First-principles data

CaNi2Si (space group P6_3/mmc, hexagonal) by DFT (LDA) -> shear elastic modulus 46 GPa, elastic modulus (E) 118 GPa
LaO12Y7 (space group C2/c, monoclinic) by r²SCAN+rVV10 -> shear elastic modulus 62 GPa, elastic modulus (E) 163 GPa